Computed values

* TiSe2 (space group R-3m), 2D slab, 2-layer: optB88-vdW (remark: doubtful) E_vac − EF 5.63 eV
* SnMn (space group P6/mmm), (10-11) facet, thickness t = 7.4 Å: r2SCAN meta-GGA surface energy per unit area 1.05 J/m^2
* Pd4Zr3Sb4 (space group I-42m), neutral point defect V_Zr (site 2 of 2), 33-atom host supercell: r2SCAN meta-GGA mean radial displacement of the defect's first coordination shell (positive outward) -0.008 Å, maximum change in position of a host atom 0.071 Å
* SnSi6 (space group C2/m), neutral point defect V_Si (site 2 of 6), 42-atom host supercell: DFT-LDA (remark: doubtful) total spin moment per cell 0.348 Bohr magnetons, maximum local spin moment 0.048 Bohr magnetons
* Au3AgK4C8 (space group Fmmm): HSE06 hybrid DFT cell volume per atom 26.1 Å³/atom
* SnGaZnSb3 (space group Imm2), neutral point defect Sb_Sn, 30-atom supercell, elemental reference states: MS-B86bl (remark: doubtful: it includes the strain energy of another functional's geometry) E_form 0.78 eV
* Sc6PAs5 (space group C2/m), (010) facet, thickness t = 11.4 Å: r2SCAN meta-GGA density of states N(E) averaged over approximately EF ± 0.2 eV 0.198 states/eV per atom
* Nb5Ba2O9 (space group P4/mmm), point defect Gd_Ba, 1/4 substitution: DFT (PBEsol) (remark: doubtful: the result may have an error that comes from the set-up or the analysis) average bond length at the dopant site (12 nearest neighbors) 2.840 Å
* Sn6Pd4La (space group I-42m), (001) facet, thickness t = 5.0 Å: r2SCAN meta-GGA surface energy per unit area 0.75 J/m^2
* Au4Ti3Hf (space group Fmm2): MACE-MPA-0 (machine-learned potential) incompressibility 130 GPa
* Mg2SiGeO6 (space group C2/m): MACE-MPA-0 (machine-learned potential) cell volume per atom 8.9 Å³/atom
* Pd13In3 (space group Amm2), neutral Pd vacancy (site 4 of 7), 32-atom cell, Pd-rich: r2SCAN+D3(BJ)-ATM E_form 1.47 eV
* Al7P6As (space group R3m), neutral point defect V_P (site 3 of 6), 56-atom host supercell: DFT (PBEsol) (remark: doubtful: the moment doesn't fit the electron count, so bands are partly filled on this k-mesh) total spin moment per cell 0.778 Bohr magnetons, maximum local spin moment 0.065 Bohr magnetons
* HfGe3O8 (space group P2/m), neutral Li interstitial, 48-atom cell: r2SCAN meta-GGA maximum change in position of a host atom 0.230 Å
* YZnIn2 (space group P4/mmm), neutral In vacancy, 32-atom cell, from the pure elements: PET-MAD-S 1.6 (machine-learned potential) E_form 1.39 eV
* SnPb3S4 (space group P2_1/m), neutral point defect V_S (next to 5 Pb and 1 Sn), 32-atom host supercell: DFT-LDA computed widest band gap in the vicinity of the Fermi level 0.299 eV, computed energy gap between occupied and unoccupied states 0.299 eV